| Crystal | Symmetry | System | Functional | Result |
|---|---|---|---|---|
| HfPtS$_{4}$ | P-3m1, #164 | neutral S antisite on the Pt site, 24-site supercell | r2SCAN+D3(BJ) | theoretical widest gap in the density of states around E$_{F}$ 0.211 eV; theoretical highest occupied to lowest unoccupied eigenvalue gap 0.110 eV |
| IrB | Cmcm, #63 | (100) surface plane, 4.0 Å thick film | r²SCAN | average nearest-neighbor distance 2.064 Å; height difference between the highest and lowest nuclei in the film 1.934 Å; shortest interatomic distance d$_{min}$ 2.064 Å |